DFT results

Q: What does r2SCAN give for silver gallium telluride (AgGaTe2) (R3m) (remark: without LO-TO splitting)?
A: The highest zone-center phonon frequency is 219 cm⁻¹.

Task: estimate the optB86b-vdW result for Hf2N4RuTi (P2/m).
Answer: calculated band gap 0.00 eV

Task: estimate the LDA result for Fe3Ti2Si (P-3m1).
Answer: bulk modulus 254 GPa

Task: estimate the evGW0@r2SCAN result for Au3NbSe2Te2 (Cmm2).
Answer: calculated smallest direct gap 1.871 eV

Task: estimate the PBEsol result for NbIrCo2 (P4/mmm).
Answer: resistivity times mean free path, ρλ (mean over directions) 9.607 10⁻¹⁶ Ω m², resistivity times mean free path, ρλ (in the basal plane) 10.47 10⁻¹⁶ Ω m², resistivity times mean free path, ρλ (along c) 8.242 10⁻¹⁶ Ω m², Poisson's ratio (Hill average) 0.263, longitudinal speed of sound in a polycrystal 6.173 km/s and transverse speed of sound in a polycrystal 3.500 km/s

Task: estimate the r2SCAN result for InOSr3 (Pm-3m) (on the lattice of Ba3InO).
Answer: density of states within about 0.2 eV of the Fermi level 0.761 states/eV per atom

Task: estimate the evGW0@r2SCAN result for CaCd2Cs2S4 (C2/m) (on the lattice of Cs2CaCd2Se4).
Answer: calculated smallest direct gap 3.395 eV

Task: estimate the LDA result for IrSbV (F-43m) (at 2.5 GPa).
Answer: volume 17.7 Å³ per atom

Q: What does HISS give for Cu2GeSSeTe2Zn (Cm) (remark: doubtful)?
A: The calculated band gap is 0.82 eV.

Q: What does HSE06 give for AgCuPS4 (I-4) (-4.5% biaxial strain in the (001) plane, other dimensions held)?
A: The calculated band gap is 0.00 eV.

Q: What does PBEsol give for niobium diarsenide (NbAs2) (C2/m) (-1.5% biaxial strain in the (100) plane)?
A: The lowest optical phonon at the zone centre (negative if imaginary) is 131.2 cm⁻¹.

Task: estimate the PBEsol result for AlB2N3 (I-4m2) (-0.5% biaxial strain in the (001) plane).
Answer: lowest optical phonon at the zone centre (negative if imaginary) 328.7 cm⁻¹, mean lattice thermal conductivity at 300 K 201.9 W/(m K), lattice thermal conductivity across the c axis at 300 K 233.1 W/(m K) and mean lattice thermal conductivity at 300 K with a single isotope of each element 216.3 W/(m K)

Task: estimate the LDA result for Mo2Si (P-3m1).
Answer: formation energy -0.08 eV per atom

Task: estimate the optB88-vdW result for PdSnSe3 (C2/m).
Answer: mean electron effective mass 0.33 electron masses

Q: What does r2SCAN+rVV10 give for Ti3Co2Cu (P-3m1)?
A: The formation energy is -0.29 eV per atom.

Q: What does HSE12 give for InAl3BSb5 (R3m)?
A: The calculated band gap is 0.00 eV.